DFT results

Rb4AuI2Cl (P2/m, monoclinic) / r2SCAN / avg. distance from Rb to its 6 NNs: 3.550 Å